Calculated properties

crystal & space group & case & functional & atomic volume [Å^3/atom] \\
\hline
TiV3Os3C2 & P63mc & - & r2SCAN & 12.0 \\
YPaC$_{3}$ & P4/nmm, tetragonal & - & r2SCAN & 15.2 \\
Mg$_{2}$Ru$_{2}$Si & C2/c, monoclinic & - & r2SCAN & 16.7 \\
Ca$_{2}$Bi$_{2}$O$_{7}$ & Imma, orthorhombic & - & r2SCAN & 14.1 \\
ScZrVOs$_{3}$ & P4mm, tetragonal & - & r2SCAN & 15.8 \\
NaMgZnAlS4 & I-4 & - & r2SCAN & 21.9 \\
BaCuSi$_{2}$BS$_{7}$ & P3$_{1}$, trigonal & - & r2SCAN & 20.0 \\
In3ZrSn3O12 & P1 & no spin & r2SCAN & 12.4 \\
Ta$_{2}$Be & I4/mcm, tetragonal & - & r2SCAN & 14.8 \\
Ca$_{4}$Tl$_{3}$Sn & P4/mmm, tetragonal & - & r2SCAN & 28.6 \\
Ti$_{3}$MoN & Pm-3m, cubic & - & r2SCAN & 14.0 \\
W$_{6}$RuC$_{7}$ & P-6m2, hexagonal & - & r2SCAN & 10.3 \\
NdMg$_{3}$Pt$_{2}$ & P6/mmm, hexagonal & - & r2SCAN & 20.2 \\
LaSc$_{26}$Bi$_{13}$ & P4mm, tetragonal & - & r2SCAN+rVV10 & 24.7 \\
Zr$_{8}$Te & P-6m2, hexagonal & - & r2SCAN & 23.0 \\
Mg$_{3}$Zn$_{2}$In$_{5}$N$_{5}$S$_{5}$ & Pmc2$_{1}$, orthorhombic & - & r2SCAN & 18.1 \\